First-principles data

When ordered Rb0.75Li0.25I2 in Cm is calculated with PET-OMAD-S (machine-learned potential), the formation energy is -1.09 eV per atom.